Computed values

Task: estimate the r2SCAN-D4//ωB97X-D3(BJ) result for the gas-phase dissociative electron attachment e⁻ + ZrCl4(thf) → ZrCl3(thf)⁻ + Cl (thf: tetrahydrofuran) (remark: not checked against measurements; a ground state's spin is unsure).
Answer: 0 K thermochemical limit for the reaction 4.17 eV

Q: What does B2GP-PLYP-D3(BJ)//ωB97X-D3(BJ) give for the gas-phase ion-pair formation e⁻ + InMe(hfac) → In(hfac)⁻ + CH3⁺ + e⁻ (hfac: hexafluoroacetylacetonato) (remark: not checked against measurements)?
A: The 0 K thermochemical limit for the reaction is 8.85 eV.

Task: estimate the DFT (r2SCAN) result for a freestanding 1.56-nm-diameter nanowire oriented along the [0001] direction of MoP (molybdenum phosphide) (No. 187) (42-atom Mo21P21 repeat unit) (remark: magnetic here, unlike the bulk, perhaps spuriously; functionals differ widely on its moments; its moments gain little, and may vanish with more k-points).
Answer: Fermi-level DOS per atom 0.485 states/(eV atom)

Task: estimate the PBEsol ΔSCF on r2SCAN+rVV10 geometries result for a Cl atom (bonded to W, and to Ru of the surface; one of 2 alike) of intact adsorbed WCl6 on clean RuAl(110) (areal coverage of 1.00 per square nanometer) (remark: not checked against measurements; at best metastable, as a reacted form is lower).
Answer: Cl 2p3/2 binding energy plus the adsorbate-free surface's work function minus the 2p3/2 binding energy of Cl bonded to W in gaseous WCl6 -2.00 eV

Q: What does B3LYP-D4/C-PCM give for the intermediate in the aqueous oxidation of the Si-H bond of Si(OSiH3)2(SiH3)-H (a cluster model of silicon's native oxide) by HO2⁻ (3 further explicit waters, etchant at 1 mol/L, multistep oxidation; at this point: adduct)?
A: The length of the Si–H bond to the leaving group is 1.491 angstrom.

Q: What does HSE06 ΔSCF on HSE06+D3(BJ) geometries give for a B atom (bonded to 3 N at 1.44 Å; 1.8 Å into the h-BN from the interface) in a stack of h-BN on monolayer MoS2 (remark: atoms' shifts narrowly missed their lab check; one small model of the interface)?
A: The core-level B 1s binding-energy shift (relative to the mean line inside the h-BN) is -0.08 eV.

Task: estimate the r2SCAN+rVV10 result for the reaction Si-H* + Zr(NMe2)4 → Si-Zr(NMe2)3* + HNMe2 (ligand exchange on a hydrogen-ended surface) on H/Si0.5Ge0.5(100)-(2×1) with 1 H on every dimer atom (slab model with a 1.22 nm² lateral cell) (remark: one random arrangement of the alloy).
Answer: d_Zr-Si (new bond, final state) 2.82 angstrom

Q: What does r2SCAN+rVV10 give for a B_i center in InAs (indium arsenide)?
A: The Bader charge of the B atom in charge state +3 is 0.13 e and the Bader charge of the B atom in charge state +1 is -0.27 e.

Q: What does transition-state theory on optB88-vdW//r2SCAN+rVV10 give for the reaction Hf(OiPr)4 → Hf(OiPr)3* + OiPr* (Hf(OiPr)4 = tetraisopropoxohafnium) at a full inhibitor layer of acetylacetone (enol) (bound by Hacac → C5H7O2* + ½ H2; 2.7 per nm²), less one molecule per cell, on pristine Cu(111) (1.48 nm² slab cell, gas phase at 10 Pa) (remark: not checked against measurements; a product has no bond to the surface, and might desorb; from a constrained structure, not a true saddle; the inhibitors move aside, over an unknown barrier; the product can fall back, so it assumes a further step that takes 1 s; with estimated vibrations)?
A: The log10(r_net / s⁻¹) per site at 150 °C, competing reactions neglected is -0.1, the log10(r_net / s⁻¹) per site at 250 °C, competing reactions neglected is -0.9 and the log10(r_net / s⁻¹) per site at 350 °C, competing reactions neglected is -1.4.

Task: estimate the PBE0-D3(BJ) result for the gas-phase reaction PH2(tBu) + H2O → PH2(OH) + isobutane.
Answer: imaginary frequency of the transition state (absolute value) 942 cm^-1, d_TS(O-H), breaking bond 1.079 angstrom, d_TS(P-C), breaking bond 2.400 angstrom, d_TS(C-H), forming bond 1.593 angstrom and d_TS(P-O), forming bond 1.972 angstrom

Task: estimate the transition-state theory on ωB97M-V//r2SCAN+rVV10 result for the reaction O-H* + Ru(dmpd)2 → O-Ru(dmpd)* + Hdmpd (Ru(dmpd)2 = bis(2,4-dimethylpentadienyl)ruthenium) at a full inhibitor layer of (dimethylamino)trimethylsilane (bound by SiMe3(NMe2) + H* → SiC3H9* + C2H7N; 2.8 per nm²), less one molecule per cell, on a-SiO2 slab with 4.1 surface OH per nm² (1.45 nm² slab cell, gas phase at 10 Pa) (remark: not checked against measurements; one patch of a glass that a learned potential made; the slab has a lower form; with estimated vibrations).
Answer: Arrhenius E_a of the reaction from the adsorbed state at 250 °C 1.36 eV, log10(k/s⁻¹) from the adsorbed state at 250 °C 0.7, log10 of the reverse rate constant in s⁻¹ at 250 °C 9.3 and log10 of the reaction probability per impingement at T = 250 °C -11.1

Q: What does PBE0-D3(BJ)/SMD//B3LYP-D4 give for the aqueous cleavage of the Si-N bond of Si(OH)3-N(SiH3)2 (a cluster model of silicon nitride) by NH3 (3 further explicit waters, etchant at 1 mol/L, associative path) (remark: this method missed its lab check)?
A: The ΔG of the reactant complex vs. separated reactants (25 °C) is 11.6 kJ/mol, the ΔG of TS1 for Si-N bond formation at 25 °C with respect to the separate reactants is 113.2 kJ/mol, the relative Gibbs energy of the intermediate adduct (25 °C, separated reactants taken as zero) is 91.4 kJ/mol and the relative free energy of the product complex (PC) at 25 °C, with the sum of the isolated reactants set to zero is 18.8 kJ/mol.

Task: estimate the r2SCAN-D4//ωB97X-D3(BJ) result for the gas-phase dissociative ionization e⁻ + MoCpCl → MoCl⁺ + Cp + 2 e⁻ (remark: not checked against measurements).
Answer: 0 K thermochemical limit for the reaction 11.91 eV

Task: estimate the harmonic transition-state theory on r2SCAN+rVV10//rev-vdW-DF2 result for the reaction Mo(NH3)F5* → Mo(NH2)(HF)F4* on Mo/N-terminated β-Mo2N(001) (remark: the same calculation in rev-vdW-DF2 missed its lab check on barriers; may include the slab's own magnetism; a reactant or product has no intact minimum; further bonds break past the saddle).
Answer: log₁₀ of the forward rate constant k_f (s⁻¹) at 200 °C 10.4, log₁₀ of the forward rate constant k_f (s⁻¹) at 300 °C 10.9 and log₁₀ of the forward rate constant k_f (s⁻¹) at 400 °C 11.3

Task: estimate the r2SCAN+rVV10 on r2SCAN geometries result for brittle cleavage parallel to the (0001) crystallographic plane of Ni-Al compound Ni2Al3 (No. 164) (D513 structure, cut between atomic planes 1.44 Å apart, with Al outermost on both sides) (remark: not checked against measurements).
Answer: relaxed work of separation W_sep in the 1×1 surface cell (both surfaces combined) 4.09 J m-2, unrelaxed cleavage energy (total for both faces) 4.17 J m-2 and maximum traction under rigid separation (estimated at the r2SCAN peak-traction opening) 25.7 GPa

Task: estimate the r2SCAN+rVV10 result for a T-phase (P42/nmc) HfO2 (101) film with 6 layers of metal ions and vacuum on both sides (Dy one cation layer below the outermost, 2 Dy-for-Hf substitution and 1 missing O per 45 Å² cell, nothing adsorbed, axes of the 3.6 × 3.6 × 5.2 Å cell) (remark: not checked against measurements; the doped film is only metastable; the k-mesh can miss a band edge; 4f levels left out).
Answer: ionization potential (IP) at the face nearest the dopants 6.02 eV, IE (face away from the dopants) 7.16 eV, EA (surface nearest the dopants) 1.86 eV, electron affinity (EA) at the face farther from the dopants 2.99 eV and theoretical energy gap (counting any surface states) 4.2 eV

Task: estimate the LAK on r2SCAN geometries result for a Ga atom (with a share of the trapped electrons; neighbours O at 1.94, 2.00, 2.01 and 2.25 Å; nearest metal Ga at 3.10 Å; 1.8 Å from the defect) at an O vacancy (charge 0; the missing O was bonded to 1 In, 1 Ga and 1 Zn; nearest metals Ga at 1.8 Å, In at 2.1 Å, Zn at 2.4 Å, Ga at 2.8 Å and Ga at 3.2 Å) in amorphous InGaZnO4 (a-InGaZnO4) (remark: such values missed their lab check; a learned potential made the glass; it may ionize in a larger cell).
Answer: ⁷¹Ga quadrupole coupling constant (C_Q) -16.7 MHz and η_Q 0.28

Task: estimate the PBE0-D3(BJ) result for gaseous Zn(NHtBu)2.
Answer: Zn-N bond length (central atom to ligand) 1.796 angstrom, IAO partial charge of the central Zn atom 1.33 e and central-atom Zn charge from Bader charge analysis 1.06 e

Q: What does transition-state theory on HSE06-D3(BJ)//r2SCAN+rVV10 (no better than guessing on published processes) give for the initial uptake of (ethylcyclopentadienyl)(pyrrolyl)ruthenium with no inhibitor on (100)-oriented Cu2O carrying 5.6 OH/nm² in bridge sites (simulating copper's native oxide) relative to an amorphous SiO2 substrate carrying 4.1 OH/nm² (precursor partial pressure 10 Pa) (remark: r2SCAN+rVV10 missed its lab check on sticking probabilities; first steps on ideal surfaces, not a film's selectivity; one patch of a glass that a learned potential made; the slab has a lower form; this approach missed its lab check on selectivity; uptake on SiO2 is rough; uptake on oxidised Cu may be too high)?
A: The decimal log of the ratio of uptake rates on oxidized Cu and on SiO2 at 350 °C is -4.2.

Q: What does HSE06 on r2SCAN+rVV10 geometries give for the 180° polarization domain wall on (31-40) in wurtzite-structure AlP (IDB* wall with one kink per 3.5 unit cells, moving by kink propagation) (remark: not checked against measurements; small changes of the gap are unreliable)?
A: The theoretical energy gap (of a single domain, on the supercell's k-mesh) is 2.7 eV, the theoretical energy gap (with the walls, on the supercell's k-mesh) is 2.6 eV, the valence band maximum relative to that of a single domain is 0.01 eV and the conduction band minimum relative to that of a single domain is 0.00 eV.

Task: estimate the HSE06 (partly with r2SCAN force constants) + T-matrix and Boltzmann transport result for a La_B center in zinc blende BN (uncharged defects at 1E20/cm3, 300 K, relaxation-time approx.) (remark: the same calculation in r2SCAN missed its lab check; from a small supercell, whose images affect the defect strongly).
Answer: frequency up to which the spectral thermal conductivity integrates to 50% of κ_lat 12 THz and phonon mean free path at 50% cumulative thermal conductivity 82 nm

Task: estimate the RPBE//rev-vdW-DF2 result for the reaction O2* → 2 O* on Ru/Si-terminated CsCl-type RuSi(110) precovered with 13.4 O per nm² (slab area 0.97 × 10⁻¹⁴ cm² per cell) (remark: the surface itself rearranges; the layer rearranges into a lower form than its reference; the layer has a lower arrangement that the search missed; the layer rearranges into a higher form than its reference, and a lower one may exist; may include a further rebuilding of the surface; the path may rise further; only an estimate, as no saddle converged).
Answer: reverse reaction barrier with respect to separately adsorbed products 2.89 eV

Q: What does DFT (r2SCAN) give for an O atom (bonded to 1 Ga and 3 Zn at 1.93 to 2.15 Å) in a-Ga-Zn-O (cation ratio Ga:Zn = 1:2) (quenched sample no. 2, free of defects) (remark: such values missed their lab check; a learned potential made the glass)?
A: The NQCC C_Q for ¹⁷O is 1.48 MHz and the η_Q is 0.60.

Q: What does DD-RSH-CAM give for a Hf_Y center in C-type Y2O3 (24d site, 6-fold O coordination, mean distance 2.28 Å) (remark: this charge state isn't settled)?
A: The nearest-neighbour Hf–O distance, charge state +1 is 2.10 angstrom, the distance of the Hf atom from the lattice site, charge +1 is 0.03 angstrom, the nearest-neighbour Hf–O distance, charge state -1 is 2.08 angstrom and the distance of the Hf atom from the lattice site, charge -1 is 0.43 angstrom.